L10 FePt (space group P4/mmm), (101) surface, slab: large / DFT (r2SCAN) / r²SCAN adsorption energy of O: -0.213 eV
La3Pd4Sb4 (space group Immm), (107) surface / DFT (r2SCAN) / r²SCAN adsorption energy of O: -1.942 eV
(102) WGe$_{2}$ surface (space group Pnma, No. 62), slab: large / DFT (r2SCAN) / r²SCAN adsorption energy of O: -0.92 eV / OH adsorption energy using the regularized-restored SCAN (r²SCAN) functional: -0.82 eV / difference in adsorption energy (O minus OH) at the r2SCAN level: -0.10 eV
Sr2Ir2Ge (space group C2/c), (11-1) surface / DFT (r2SCAN) / r²SCAN adsorption energy of O: -1.33 eV / r²SCAN adsorption energy of C: 1.73 eV / difference in adsorption energies (C minus O) at the r²SCAN level: 3.054 eV
Co2Si (space group Pnma), (013) surface / DFT (r2SCAN) / r²SCAN adsorption energy of O: -0.17 eV
ThFe5 (space group P6/mmm), (0001) surface, slab: large / DFT (r2SCAN) / r²SCAN adsorption energy of O: -1.857 eV
Ba$_{3}$AuIn (space group Pnma, No. 62), slab: large / DFT (r2SCAN) (remark: −2.60 eV on another face) / r²SCAN adsorption energy of O: -2.95 eV
(01$\bar{1}$1) FeCo$_{2}$ surface (space group P$\bar{3}$m1, No. 164), slab: large / DFT (r2SCAN) / r²SCAN adsorption energy of O: -0.712 eV
(11$\bar{2}$0) Ni$_{2}$Ge surface (space group P6$_{3}$/mmc, No. 194) / DFT (r2SCAN) / r²SCAN adsorption energy of O: 0.32 eV / r²SCAN adsorption energy of N: 0.48 eV / difference in adsorption energies (N minus O) at the r²SCAN level: 0.165 eV
FeB (space group Cmcm), (111) surface / DFT (r2SCAN) / r²SCAN adsorption energy of O: -0.737 eV
(010) Fe$_{3}$Co$_{7}$ surface (space group C2/m, No. 12) / DFT (r2SCAN) / r²SCAN adsorption energy of O: -0.81 eV / r²SCAN adsorption energy of N: -0.57 eV / difference in adsorption energies (N minus O) at the r²SCAN level: 0.231 eV
(103) La$_{3}$V$_{2}$N$_{6}$ surface (space group I4/mmm, No. 139), slab: large / DFT (r2SCAN) / r²SCAN adsorption energy of O: -2.504 eV
(111) CoAl$_{2}$ surface (space group Fd$\bar{3}$m, No. 227) / DFT (r2SCAN) / r²SCAN adsorption energy of O: -1.836 eV
Mn2VGa (space group Fm-3m), (110) surface / DFT (r2SCAN) / r²SCAN adsorption energy of O: -2.13 eV / r²SCAN adsorption energy of C: 1.51 eV / difference in adsorption energies (C minus O) at the r²SCAN level: 3.64 eV
(0001) Pt$_{2}$Se$_{3}$ surface (space group R$\bar{3}$m, No. 166) / DFT (r2SCAN) / r²SCAN adsorption energy of O: 2.519 eV / OOH adsorption energy using the regularized-restored SCAN (r²SCAN) functional: 5.16 eV / difference in adsorption energy (O minus OOH) at the r2SCAN level: -2.64 eV
(111) Rh$_{3}$PtH surface (space group Pm$\bar{3}$m, No. 221) / DFT (r2SCAN) / r²SCAN adsorption energy of O: 0.49 eV / CO adsorption energy using the regularized-restored SCAN (r²SCAN) functional: -2.06 eV / difference in adsorption energy (O minus CO) at the r2SCAN level: 2.547 eV